Computed values

Within DFT (r2SCAN), monoclinic MoTe2 (crystal structure from r2SCAN, cell edges b, a, c in order of increasing length) (remark: without dispersion, so weakly bound layers or chains may lie too far apart) is found to have an average Fermi velocity of 2.61 ×10⁵ m/s.
AlH2(CH3CH(CH3)O) adsorbed on Al-terminated γ-TiAl(110) was studied in rev-vdW-DF2 (remark: this method missed its lab check; some starts fell apart, so it may be short-lived), where its ΔE_ads (negative for stable adsorption) equals -2.37 eV and its ΔEf [Al(s), CH4(g), H2O(g), H2(g) reference] equals -0.17 eV.
Within r²SCAN+rVV10, isolated K atom on substrate-free 1H-WS2 single layer with a same-side S vacancy pair on nearest-neighbour sites of the upper face (at the saddle point for penetration through the sheet) is found to have an atom height above the monolayer mid-plane of 0.56 angstrom, a Bader charge of K of 0.64 e, a m_Hirshfeld(K) of 0.06 Bohr magnetons, a total magnetization of 1 Bohr magnetons, a shortest potassium–tungsten distance of 2.50 angstrom and a shortest potassium–sulfur distance of 2.68 angstrom.
The reaction MoCl5 → MoCl4* + Cl* at a full inhibitor layer of diethyl sulfide (bound by Et2S → C2H5S* + C2H5*; 2.6 per nm²), less one molecule per cell, on clean Mo(110) (surface cell area 1.54 nm²) was studied in rev-vdW-DF2//r²SCAN+rVV10 (remark: not checked against measurements; an unconfirmed saddle; the inhibitors move aside, over an unknown barrier; the reference layer relaxed to a lower form), where its transition-state level, with the zero of energy at the separated reactants equals -5.83 eV and its ETS − EIS, with the adsorbed state as initial state (IS) equals 0.25 eV.
The reaction [C2H5O]* + Ru(EtCp)(dmpd) → dmpd* + [C2H5O]Ru(EtCp) (Ru(EtCp)(dmpd) = (2,4-dimethylpentadienyl)(ethylcyclopentadienyl)ruthenium) at a full inhibitor layer of ethanol (bound by EtOH → C2H5O* + ½ H2; 6.7 per nm²), less one molecule per cell, on pristine (100) surface of TiN (surface cell area 1.78 nm²) was studied in optB88-vdW//r²SCAN+rVV10 (remark: not checked against measurements; from a constrained structure, not a true saddle), where its transition-state level, with the zero of energy at the separated reactants equals 4.94 eV and its ETS − EIS, with the adsorbed state as initial state (IS) equals 5.85 eV.
Within RPBE//r²SCAN+rVV10, the removal of one surface atom as RuBr4(g) on Br-covered RuAl(110) at a coverage of 16.0 Br atoms/nm², starting from the clean surface (1.00 nm² supercell) (remark: not checked against measurements; a rebuilt layer, which a real surface needn't reach; an upper bound; r2SCAN+rVV10's magnetism here may be an artefact) is found to have a lowest-energy removal cost among the sites examined, any ligands taken off the surface of 0.65 eV.
a single Ge adatom on Ru(0001) was studied in transition-state theory on PBEsol with r²SCAN+rVV10's prefactor (remark: the same calculation in r2SCAN+rVV10 missed its lab check on barriers), where its hop frequency per pathway in the easiest direction at 25 °C equals 4.6e+08 s⁻¹, its hop frequency per pathway in the easiest direction at 100 °C equals 2.7e+09 s⁻¹, its hop frequency per pathway in the easiest direction at 250 °C equals 2e+10 s⁻¹ and its hop frequency per pathway in the easiest direction at 400 °C equals 6.1e+10 s⁻¹.
Within r²SCAN+rVV10, hexafluorobutadiene adsorbed on amorphous Al2O3 with 7.2 OH per nm² (coverage 0.90 per nm², intact) (remark: one small patch, and a learned potential made the glass; the surface is metastable, as it has a lower form) is found to have a surface preparation energy (distortion to the adsorption geometry) of 0.02 eV, an E_def(adsorbate) of 0.05 eV, an interaction energy (E_int) of the distorted fragments, adsorbate and surface of -0.95 eV and an Ec^nl contribution to E_ads of -0.44 eV.
Within ωB97M-V/C-PCM//B3LYP-D4 with no outer waters, the aqueous conversion of [WO2(OH)2(H2O)2] and C6H6O3 into [WO2(C6H5O3)(OH)(H2O)] with elimination of 2 H2O (ligand, in any protonation state: maltolate) (remark: not checked against measurements, and ωB97M-V/SMD's mean absolute error on binding constants is 8.1 log units) is found to have a log_10 K (25 °C) of 8.0.
Within PBEsol (partly with r²SCAN force constants) + T-matrix and Boltzmann transport, cobalt at the gallium position in wurtzite GaN (charge state -1, 3 unpaired electrons, free-carrier scattering neglected, defect concentration 1 × 10²⁰ cm⁻³) (remark: the same calculation in r2SCAN missed its lab check on dopants that give free carriers; the defect's scattering is probably a little low; leaves out scattering by the defect's spin or reorientation) is found to have a κ_lat perpendicular to c at 300 K of 170 W m-1 K-1 and a lattice contribution to the thermal conductivity in the c direction at 300 K of 170 W m-1 K-1.
Within r²SCAN ΔSCF on r²SCAN+rVV10 geometries, a C atom (in C3H9Si; bonded to 3 H and Si; one of 3 alike) of reacted SiHMe3 (split into C3H9Si (on O) and H (on Zr)) on clean monoclinic ZrO2(-111) slab (surface concentration Γ = 0.75 nm⁻²) (remark: its lab check passed, but had no case like this; other products may be lower) is found to have a BE(C 1s) relative to E_vac of the surface prior to adsorption (single-line experimental calibration) of 289.23 eV.
Within r²SCAN ΔSCF on r²SCAN+rVV10 geometries, a C atom (in C7H9Ru; bonded to 2 H and 2 C) of the adsorbed product of the step O-H* + Ru(EtCp)2 → O-Ru(EtCp)* + EtCpH on hydroxylated (-111) surface of monoclinic HfO2 with 2.3 terminal and 2.3 bridging OH groups per nm² (surface concentration Γ = 0.76 nm⁻²) (remark: not checked against measurements; the product may have lower forms) is found to have a core-level C 1s binding-energy shift (relative to C bonded to 2 H and 2 C in gaseous Ru(EtCp)2) of -0.17 eV, an initial-state part of the C 1s shift (relative to C bonded to 2 H and 2 C in gaseous Ru(EtCp)2) of 0.66 eV and a final-state (screening) part of the C 1s shift (relative to C bonded to 2 H and 2 C in gaseous Ru(EtCp)2) of -0.83 eV.
the gas-phase ion-pair formation e⁻ + GaMe(vinyl) → GaMe⁺ + C2H3⁻ + e⁻ was studied in ωB97M-V//ωB97X-D3(BJ) (remark: not checked against measurements), where its Eth (thermochemical, 0 K) equals 8.83 eV.
Within r²SCAN+rVV10, a gain peak (mostly the antisymmetric deformation of CH3 bonded to N) in the infrared difference spectrum (after less before, reacting groups only, field normal to the surface, 20 cm-1 line width) of the step O-H* + HfCp(NMe2)3 → O-Hf(C5H5)(NMe2)2* + HNMe2 on α-cristobalite SiO2(101) with 4.9 single silanols per nm² (1.6 nm² cell) (remark: such values missed their lab check in r2SCAN+rVV10; the product may have lower forms) is found to have a harm. freq. of 1485 1/cm.
SiFI adsorbed on Co/Si-terminated CoSi(100) was studied in rev-vdW-DF2, where its Bader charge on the adsorbate (net) equals 0.03 e, its adsorption-induced work function change at a coverage of one adsorbate per 1.17 nm² equals 0.21 eV and its highest harmonic wavenumber of the adsorbate equals 803 1/cm.
Sc-substituted polar orthorhombic Hf0.5Zr0.5O2 with Sc on 6.25% of cation sites and 1.56% of the O sites vacant to compensate it ((111) film, +3% biaxial strain, one Hf15Zr15Sc2O63 SQS) was studied in DFT (r2SCAN) (remark: not checked against measurements), where its a-axis lattice constant equals 5.325 angstrom, its b lattice parameter equals 5.113 angstrom and its c-axis lattice constant equals 5.135 angstrom.
gaseous ReF⁺ (cation of: rhenium monofluoride) was studied in ωB97M-V//ωB97X-D3(BJ), where its ground-state 2S + 1 value equals 6.
Within rev-vdW-DF2, SF6 on an otherwise clean Co(0001) surface (coverage 1.19 per nm², reacted: split into SF4 (on Co) and 2 × F (on Co), 2 S-F bonds opened) (remark: the same calculation in r2SCAN+rVV10 missed its lab check; other products may be lower) is found to have an energy of reactive adsorption from the gas phase, negative for exothermic adsorption of -2.72 eV.
Within r²SCAN+rVV10, H2O adsorbed on a full inhibitor layer of pyridine (bound by pyridine → C5H4N* + ½ H2; 4.7 per nm²) on clean Cu(111) (surface cell area 1.48 nm²) is found to have a nearest-neighbor distance from the molecule's H to surface C of 2.37 angstrom and a Bader net charge of the adsorbate of -0.03 e.
Magnesium at the silicon position paired with carbon at the silicon position in β-Si3N4 (charge 0, C1 symmetry, local vibrational mode: the highest of 4 found about its light atoms, mainly a stretch of N-C) was studied in DFT (r2SCAN) (remark: further local modes may be missing), where its harm. freq. equals 1452 1/cm, its harmonic vibrational wavenumber after ¹²C → ¹³C isotopic substitution of the defect's C equals 1419 1/cm and its harmonic LVM frequency for ¹⁵N instead of ¹⁴N at one nitrogen located 1.32 Å from the defect carbon equals 1435 1/cm.
SiI3N(C(CH3)(NCH3))(CH3) adsorbed on Ni/Si-terminated NiSi(111) was studied in detailed balance with unit sticking on r²SCAN+rVV10//rev-vdW-DF2 (remark: the same calculation in rev-vdW-DF2 missed its lab check on binding energies; a lower, chelated state may have been missed; some starts fell apart, so it may be short-lived), where its log10 k_des(200 °C) in s⁻¹ equals 6.1, its log10 k_des(300 °C) in s⁻¹ equals 8.7 and its log10 k_des(400 °C) in s⁻¹ equals 10.4.
Within r²SCAN+rVV10, the etch step (*Ge)(*Si)SiCl2 + Cl2(g) → (*Si)SiCl3 + *GeCl (Cl2 breaking the Si-Ge back bond; once the site has reacted with 1 Cl2) on (100)-(2×1) Si0.5Ge0.5 with one Cl on each dimer atom (1.22 nm² supercell) (remark: includes the strain of a crowded layer; one random arrangement of the alloy) is found to have a ZPE correction to the adsorption energy before reaction of 0.01 eV and a zero-point energy correction to the reaction energy, from separated reactants to product of 0.04 eV.
Tantalum at the hafnium position in ZrHfO4 (No. 7) (chemically ordered alloy, most stable configuration at every charge state) was studied in DD-r²SCAN (remark: not checked against measurements), where its trace of the relaxation volume tensor for q = -1, EF at the VBM equals 1.7 Å3 and its relaxation volume (charge state -1, electron reservoir at the CBM) equals -0.4 Å3.
Within ωB97M-V//ωB97X-D3(BJ), Br atom loss from gaseous BOBr to form BO (remark: not checked against measurements) is found to have a dissociation energy at 0 K of 4.42 eV.
The reaction [C2H3O2]* + Ru(tmm)(CO)3 → [C2H3O2]Ru(tmm)(CO)2* + CO (Ru(tmm)(CO)3 = tricarbonyl(trimethylenemethane)ruthenium) at a full inhibitor layer of acetic acid (bound by AcOH + OH* → C2H3O2* + H2O; 4.1 per nm²) on amorphous MoO3 surface bearing 4.1 OH groups per square nanometer, a model of the native oxide on Mo metal (surface cell area 1.46 nm²) was studied in HSE06-D3(BJ)//r²SCAN+rVV10 (remark: not checked against measurements; a structure isn't fully relaxed; one patch of a glass that a learned potential made; the reference layer relaxed to a lower form), where its ΔEr for forming the adsorbed products from the non-interacting reactants equals 0.76 eV and its overall reaction energy, separated reactants to separated products equals 1.00 eV.
Within HSE06 on r²SCAN geometries, an O atom (bonded to 1 In and 2 Ga; 3.76 Å from the defect) at an O vacancy holding one H (charge -1; as H on metal; the missing O was bonded to 3 In and 1 Zn; nearest metals Zn at 1.6 Å, In at 1.9 Å, In at 2.4 Å, In at 2.4 Å and Ga at 3.5 Å) in amorphous InGaZnO4 (remark: such values missed their lab check; a learned potential made the glass; metals trap two of the electrons, and in HSE06 such forms are almost never as stable as charge +1) is found to have a C_Q(¹⁷O) of 4.03 MHz.
TlNa2 (No. 20) (r2SCAN-optimized geometry with lattice parameters a < c < b) was studied in r²SCAN+SOC (remark: its Fermi surface is small, so slight doping could change this greatly), where its average Fermi velocity equals 3.29 ×10⁵ m/s.
WOI3* on Si-terminated t-WSi2(112) was studied in rev-vdW-DF2 (remark: the surface itself rearranges; some starts fell apart, so it may be short-lived), where its shortest W–Si bond length between adsorbate and surface equals 2.53 angstrom, its shortest bond from adsorbate W to surface W equals 3.13 angstrom, its shortest I–Si bond length between adsorbate and surface equals 2.67 angstrom, its shortest O–Si bond length between adsorbate and surface equals 1.67 angstrom, its shortest O–W bond length between adsorbate and surface equals 2.20 angstrom and its longest intra-adsorbate W-I bond length equals 3.00 angstrom.
Within PBEsol ΔSCF on r²SCAN+rVV10 geometries, a Mg atom (bonded to 7 C, and to 2 N of the surface) of intact adsorbed MgCp2 on Si(100)-(2×1), with one NH2 and one H on each dimer, and every NH2 on the same side of the row (coverage 0.85 per nm²) (remark: not checked against measurements; partly dissociated, with a bond stretched by over 18%) is found to have a core-level Mg 2p3/2 binding-energy shift (relative to Mg bonded to 10 C in gaseous MgCp2) of -2.32 eV.
Within DFT (LDA), ZnO (wurtzite), Mg content 50% of cation sites (fully relaxed, single Zn24Mg24O48 SQS, single domain) (remark: not checked against measurements) is found to have an e33 of 1.56 C m⁻², an e31 of -0.68 C m⁻², an e15 of -0.48 C m⁻² and an e31,f of -1.60 C m⁻².
gas-phase dissociative attachment (e + Ge(CF3) → CF3 + Ge⁻) was studied in B2GP-PLYP-D3(BJ)//ωB97X-D3(BJ) (remark: not checked against measurements), where its Eth (thermochemical, 0 K) equals 1.38 eV.
layered hexagonal GaN co-doped with 8.33 cat% Mg and 8.33 cat% Zr, held flat (fully relaxed Ga40Mg4Zr4N48 supercell, one special quasi-random structure) was studied in DFT-PBEsol (remark: not checked against measurements), where its energy relative to the wurtzite phase equals 319.5 meV per formula unit.